Simulation summary

boron impurity at the CSL Σ3 (111)[1-10] symmetric tilt boundary in face-centred cubic rhodium, one solute atom per 0.75 nm² | r2SCAN (remark: this method missed its lab check) | energy change on moving the solute from an interstitial site in bulk Rh to the most stable segregation site 0.01 eV